Simulation summary

Y2Cr2C3 in C2/m, (001) surface, ending in Y over C; r2SCAN; γ$_{surf}$: 1.5 J/m2
triclinic SbOF$_3$ in P-1, O-on-F antisite defect, 2i site at (0.23, 0.56, 0.52); r²SCAN+rVV10 with HSE06 band edges (remark: further charges may be stable); ZPL of the conduction-band-to-defect transition (initial charge state 0): 2.60 eV; relaxation energy for electron capture in charge state 0: 1.60 eV; mean phonon energy ħω for electron capture at q = 0: 54 meV; lower limit of the Huang-Rhys parameter for electron capture at q = 0: 29.6; classical NMP barrier (e⁻ capture, initial charge state 0): 0.16 eV; peak emission energy E$_{em}$ for electron capture at charge 0 (if radiative): 1.00 eV